Calculated properties

1. InAlP2(P-4m2):O_P 1.56%, 3.4×10²⁰ cm⁻³, ordered alloy, periodic array of neutral dopants, at the undoped r2SCAN lattice, site symmetry mm2: r2SCAN meta-GGA (remark: not checked against measurements) mean nearest-neighbor distance of O 2.342 Å, shortest nearest-neighbor distance of O 1.793 Å, longest nearest-neighbor distance of O 2.891 Å, displacement of O from the lattice site 0.67 Å, magnetic moment per dopant 1 μB, mean nearest-neighbor distance of the replaced atom in the undoped host 2.463 Å